First-principles data

Q: What does optPBE-vdW give for the point defect In_Co⁰ in monoclinic InCoTiS3 in P21/m (calculated in a cell of 36 atoms)?
A: The DOS within ~0.4 eV of E_F is 0.384 states/eV per atom, the spin polarization P close to the Fermi level is -29.79 %, the total spin magnetic moment of the cell is 6.662 μB and the largest single-site spin moment (m_max) is 1.320 μB.

Q: What does HSE give for the (11-20) face of rhombohedral Zn5S2SeTe2 in R3m (t_film = 8.1 Å)?
A: The calculated VBM–CBM gap is 2.8 eV.

Q: What does r2SCAN+rVV10 give for the point defect Si_Ge in tetragonal CoAlGe in P4/nmm (substituted fraction x = 1/8)?
A: The DOS within ~0.4 eV of E_F is 0.358 states/eV per atom, the spin polarization P close to the Fermi level is 21.40 %, the total spin magnetic moment of the cell is 4.337 μB and the largest single-site spin moment (m_max) is 0.653 μB.

Q: What does sX-LDA give for a (100) slab of ordered Cd0.5Hg0.5S (thickness ≈ 10 Å, indexed as {110} in the underlying cubic cell, Te substituted for the outermost S)?
A: The electron affinity χ is 4.4 eV.

Q: What does HSE give for orthorhombic MgTe in Cmc21?
A: The calculated VBM–CBM gap is 3.3 eV.
As measured, MgTe (phase not stated) has a band gap of 3.6 eV.

Task: estimate the rev-vdW-DF2 result for monoclinic ordered WS1.5Se0.5 in Cm.
Answer: reciprocal of the direction-averaged inverse hole effective mass 0.746 mₑ

Task: estimate the WC result for the (11-20) face of rhombohedral BaAu6Ge in R-3m (t_film = 10.2 Å).
Answer: DOS within ~0.2 eV of E_F 0.267 states/eV per atom

Task: estimate the DFT-LDA result for the point defect V_Ba⁰ in orthorhombic BaPtZn4 in Pmma (24 atoms per supercell, pure elements as reference) (remark: doubtful: it includes the strain energy of another functional's geometry).
Answer: ΔE_f 4.1 eV

Task: estimate the MS0 result for a neutral Mg vacancy in KNaMg2Bi2 in P4mm (24-atom cell, from the pure elements) (remark: doubtful: it includes the strain energy of another functional's geometry).
Answer: ΔE_f 2.0 eV

Q: What does HSE give for the point defect Si_P (next to 1 Al and 3 In) in rhombohedral InAl3P2As2 in R3m (substituted fraction x = 1/8)?
A: The calculated highest occupied to lowest unoccupied eigenvalue gap is 0.000 eV.

Task: estimate the optPBE-vdW result for the (101) face of tetragonal RhAu4 in I4/m (t_film = 10.2 Å) (remark: doubtful).
Answer: DOS within ~0.2 eV of E_F 0.850 states/eV per atom

Q: What does HISS give for a (110) slab of Sr2V2O7 (thickness: approx. 12 Å, indexing: ordered cell)?
A: The electron affinity χ is 2.2 eV.

Q: What does SOGGA give for Ir substituting for Ni (site 2 of 7) in PdNi7Ge4 in Pm (1 in 14)?
A: The ΔE_sub is 0.3 eV.

Q: What does r²SCAN give for the point defect V_I⁰ (4-fold site) in rhombohedral Na2YAgI6 in R3 (calculated in a cell of 30 atoms)?
A: The average outward displacement of the defect's nearest neighbors is -1.502 Å and the greatest distance moved by any host atom is 2.048 Å.

Q: What does GGA-PBEsol give for the (010) face of orthorhombic Pd2Au3In8 in Cmmm (t_film = 13.0 Å)?
A: The electron work function is 4.4 eV.

Task: estimate the r2SCAN+D4 result for the point defect V_Al⁰ (site 4 of 4) in trigonal In2Al4P5Sb in P3m1 (36 atoms per supercell, pure elements as reference) (remark: doubtful: it includes the strain energy of another functional's geometry).
Answer: ΔE_f 4.7 eV